First-principles data

| Crystal | Space group | System | Theory | Result |
|---|---|---|---|---|
| hexagonal Ti4CoAlN2 | P-6m2, no. 187 | - | GGA-PBEsol | volume 12.1 Å³ per atom |
| Co2NiAg | P3m1 | -1% uniaxial strain along [0001] | GGA-PBEsol | average transverse strain 0.231 % |